PBE+D3(BJ) predicts that monoclinic SnSSe (Cm) ((001) biaxial strain, ε∥ = +1.6%, ε⊥ = 0) has a computed smallest direct gap of 0.902 eV.
GGA-PBEsol gives IrCu7 (P4/mmm) a density of states within about 0.2 eV of the Fermi level of 0.466 states/eV per atom.
GGA-PBE gives monoclinic Ga3AlP3As (Cm) ((010)-plane biaxial strain: -1.5%) (remark: doubtful) a mean electron mass of 0.13 m_e.
LDA predicts that ZrSi3C2Ge2 (P3m1) has an energy of formation of 0.1 eV/atom.
WC gives trigonal SnSi5C3Ge3 (P3m1) (+1% axial strain along [0001] at fixed cross-section) a computed band gap of 0.0 eV.
HSE06 gives trigonal ordered In0.5Sc0.5N (P3m1) (external pressure of 12 GPa) a computed band gap of 1.6 eV.
PET-MAD-S 1.6 (machine-learned potential) gives trigonal TiWN (P31m) ((0001)-plane biaxial strain: +1.2%) an energy relative to the unstrained cell of 3.608 meV/atom and a mean in-plane stress, positive in tension of 4.132 GPa.
revPBE gives hexagonal ReVS2Se2 (P-6m2) a density of states within about 0.2 eV of the Fermi level of 0.737 states/eV per atom, a spin polarisation near the Fermi level of -19.10 % and a largest spin moment on one atom of 0.580 μB.